Ba2Ga2Al2Se3S5 [P1]; HSE06 (remark: doubtful: it includes the strain energy of another functional's geometry); BaGaAlS4–BaGaAlSe4 mixing energy (P4/nbm endmembers as reference): 5.269 meV atom⁻¹
Ba2Ga2Al2Se5S3 [P1]; HSE06 (remark: doubtful: it includes the strain energy of another functional's geometry); BaGaAlS4–BaGaAlSe4 mixing energy (P4/nbm endmembers as reference): 5.109 meV atom⁻¹